DFT results

Q: What does DFT (r2SCAN) give for hexagonal boron sulfide [No. 193]?
A: The mass density is 2.02 g/cm3, the signed distance to the hull of all other phases (positive above) is 96 meV/atom and the cohesion energy is 4.64 eV atom⁻¹.
When B2S3 (amorphous, vitreous) is measured, the density is 1.55 g/cm³. When B2S3 (phase not stated) is measured, the cohesive energy is 4.4 eV per atom (heats of formation).